Within GGA-PBEsol, LaBi2ScO6 (R3) is found to have an electron effective mass m* of 0.97 mₑ.
Within GLLB-SC, Al2O3 (R3m) (-1.2% uniaxial strain along [0001]) is found to have an electron effective mass m* of 0.42 mₑ.
Ge2CO6 (C222) was studied in revPBE, where its electron effective mass m* equals 0.48 mₑ.
KSn4P3O12 (R3c) (+2.4% biaxial strain in the (0001) plane, other dimensions held) was studied in GGA-PBE (remark: doubtful: the cells may differ in a second way, such as a distortion that only some of them made, so their differences needn't come from the stated change), where its electron effective mass m* equals 1.39 mₑ.